DFT results

Task: estimate the r2SCAN on r2SCAN+rVV10 geometries result for a C atom (in C9H24HfN3; bonded to 3 H and C; one of 3 alike) of the adsorbed product of the step O-H* + Hf(NEtMe)4 → O-Hf(NEtMe)3* + HNEtMe on Si(100)-(2×1), with one OH and one H on each dimer, and every OH on the same side of the row (coverage 0.85 per nm²) (remark: the product may have lower forms).
Answer: Bader charge of C (ground state) 0.01 e, Bader charge of C (with the core hole, counting its charge) -1.10 e, adsorbate's gain of Bader electrons with the core hole (which overstates the charge transfer) 0.09 and range of the initial-state C 1s shifts over the like atoms (highest less lowest) 0.26 eV

Task: estimate the r2SCAN on r2SCAN+rVV10 geometries result for a C atom (bonded to H and 2 C; one of 2 alike) of intact adsorbed HfCp(NMe2)3 on TiSi<sub>2</sub>(001) (Strukturbericht C54, clean surface) (coverage 0.64 per nm²) (remark: the thin slab distorts; the surface is metastable, as it has a lower form; partly dissociated, with a bond stretched by over 18%).
Answer: Bader charge of C (ground state) -0.06 e, Bader charge of C (with the core hole, counting its charge) -1.23 e, adsorbate's gain of Bader electrons with the core hole (which overstates the charge transfer) 0.64 and range of the initial-state C 1s shifts over the like atoms (highest less lowest) 0.05 eV

Q: What does r2SCAN on r2SCAN+rVV10 geometries give for a C atom (in CH3; bonded to 3 H, and to 3 Ru of the surface) of reacted AlHMe2 (split into CH4Al (on O and Ru) and CH3 (on Ru)) on 0.25 ML O(hcp)/Ru(0001)-(2×2) (coverage 0.99 per nm²) (remark: other products may be lower)?
A: The Bader charge of C (ground state) is -0.40 e, the Bader charge of C (with the core hole, counting its charge) is -1.18 e and the adsorbate's gain of Bader electrons with the core hole (which overstates the charge transfer) is 0.70.

Q: What does r2SCAN on r2SCAN+rVV10 geometries give for a C atom (bonded to O and 2 C; one of 2 alike) of intact adsorbed acetylacetone (enol) on dried amorphous SiO2, with strained, exposed Si and 1.4 free OH per nm² (coverage 0.69 per nm²) (remark: one small patch, and a learned potential made the glass; the surface is metastable, as it has a lower form; at best metastable, as a reacted form is lower)?
A: The Bader charge of C (ground state) is 0.69 e and the range of the initial-state C 1s shifts over the like atoms (highest less lowest) is 0.15 eV.

Q: What does r2SCAN on r2SCAN+rVV10 geometries give for a C atom (bonded to 3 H and O) of intact adsorbed SiMe3(OMe) on bare, unpassivated (110) NiAl (coverage 1.08 per nm²)?
A: The Bader charge of C (ground state) is 0.37 e.

Task: estimate the r2SCAN meta-GGA result for F at the C position (F<sub>C</sub>) in 4H-SiC in P6<sub>3</sub>mc, #186 (4H polytype, charge +1, on the C site with 4 Si at 1.89 Å, atom: C with 4 Si at 1.86 to 1.91 Å, 3.2 Å from the defect).
Answer: Bader charge of C (ground state) -2.71 e and change in the Bader charge of C (from the perfect crystal) 0.02 e

Task: estimate the r2SCAN on r2SCAN+rVV10 geometries result for a C atom (bonded to H and 2 C; one of 5 alike) of intact adsorbed PhSH on amorphous HfO2 with 6.7 OH per nm² (coverage 0.84 per nm²) (remark: one small patch, and a learned potential made the glass).
Answer: Bader charge of C (ground state) 0.15 e, Bader charge of C (with the core hole, counting its charge) -1.22 e, adsorbate's gain of Bader electrons with the core hole (which overstates the charge transfer) 0.12 and range of the initial-state C 1s shifts over the like atoms (highest less lowest) 0.22 eV

Q: What does r2SCAN on r2SCAN+rVV10 geometries give for a C atom (in C4H10Ga; bonded to 3 H and C; C-C 1.53 Å) of reacted GaEt3 (split into C4H10Ga (on Mo) and C2H5 (on Mo)) on clean Mo(110) (coverage 0.89 per nm²) (remark: other products may be lower)?
A: The Bader charge of C (ground state) is 0.04 e.

Q: What does r2SCAN on r2SCAN+rVV10 geometries give for a C atom (bonded to 3 H and N; one of 6 alike) of intact adsorbed SiH(NMe2)3 on bare NiSi(010), in the setting Pnma, whose b is the shortest axis (coverage 0.89 per nm²) (remark: the thin slab distorts; the surface is metastable, as it has a lower form; at best metastable, as a reacted form is lower)?
A: The Bader charge of C (ground state) is 0.38 e and the range of the initial-state C 1s shifts over the like atoms (highest less lowest) is 0.55 eV.

Q: What does r2SCAN on r2SCAN+rVV10 geometries give for a C atom (in C8H10O2Ru; bonded to 3 H and C; one of 2 alike) of the adsorbed product of the step Ru(dmbd)(CO)3 → Ru(dmbd)(CO)2* + CO* (dmbd = 2,3-dimethylbutadiene) on bare Rh(111) (coverage 1.01 per nm²) (remark: the product may have lower forms)?
A: The Bader charge of C (ground state) is -0.04 e and the range of the initial-state C 1s shifts over the like atoms (highest less lowest) is 0.22 eV.

Q: What does r2SCAN on r2SCAN+rVV10 geometries give for a C atom (bonded to H and 2 C, and to 2 Ir of the surface) of intact adsorbed (1,3-cyclohexadiene)(methylcyclopentadienyl)iridium on clean Ir(111) (coverage 0.98 per nm²) (remark: partly dissociated, with a bond stretched by over 18%)?
A: The Bader charge of C (ground state) is -0.25 e, the Bader charge of C (with the core hole, counting its charge) is -1.14 e and the adsorbate's gain of Bader electrons with the core hole (which overstates the charge transfer) is 0.92.

Task: estimate the r2SCAN on r2SCAN+rVV10 geometries result for a C atom (bonded to 2 H and C, and to Zn of the surface) of intact adsorbed GaEt3 on bare a-InGaZnO<sub>4</sub> (coverage 0.86 per nm²) (remark: one small patch, and a learned potential made the glass; partly dissociated, with a bond stretched by over 18%; at best metastable, as a reacted form is lower).
Answer: Bader charge of C (ground state) -0.36 e, Bader charge of C (with the core hole, counting its charge) -1.14 e and adsorbate's gain of Bader electrons with the core hole (which overstates the charge transfer) 0.33

Q: What does r2SCAN on r2SCAN+rVV10 geometries give for a C atom (in C4F6; bonded to 2 F and C, and to Si of the surface) of reacted hexafluorobutadiene (inserted into a surface Ge-Si bond) on H/Si<sub>0.5</sub>Ge<sub>0.5</sub>(100)-(2×1) with two H per dimer, one on each atom (coverage 0.82 per nm²) (remark: one random arrangement of the alloy; other products may be lower)?
A: The Bader charge of C (ground state) is 0.64 e, the Bader charge of C (with the core hole, counting its charge) is -0.04 e and the adsorbate's gain of Bader electrons with the core hole (which overstates the charge transfer) is 0.33.

Task: estimate the r2SCAN on r2SCAN+rVV10 geometries result for a C atom (in C6H18HfN3; bonded to 3 H and N; one of 6 alike) of the adsorbed product of the step N-H* + Hf(NMe2)4 → N-Hf(NMe2)3* + HNMe2 on NH-terminated TiN(111) (1 ML of NH on the sites of the next N layer) (coverage 1.08 per nm²) (remark: an idealized termination; the product may have lower forms; the hole is probably overscreened in this small cell).
Answer: Bader charge of C (with the core hole, counting its charge) -0.75 e and adsorbate's gain of Bader electrons with the core hole (which overstates the charge transfer) 0.37

Q: What does r2SCAN on r2SCAN+rVV10 geometries give for a C atom (in C8H23N4Ti; bonded to 2 H and N, and to 3 W of the surface; one of 2 alike) of reacted Ti(NMe2)4 (split into C8H23N4Ti (on W) and H (on W)) on clean W(110) (coverage 0.88 per nm²) (remark: other products may be lower)?
A: The Bader charge of C (ground state) is -0.12 e, the Bader charge of C (with the core hole, counting its charge) is -0.91 e, the adsorbate's gain of Bader electrons with the core hole (which overstates the charge transfer) is 0.76 and the range of the initial-state C 1s shifts over the like atoms (highest less lowest) is 0.05 eV.

Task: estimate the r2SCAN meta-GGA result for a single C atom inserted into amorphous WSi<sub>2</sub> (in one cell, at the highest saddle of the easiest endless path, with nearby atoms W 1.95, W 1.97, W 2.24, W 2.38 Å away) (remark: a learned potential made the glass).
Answer: Bader charge of C -1.35 e, rough partial volume of C 7.7 Å³ and largest displacement of a host atom (one of Si) 0.79 Å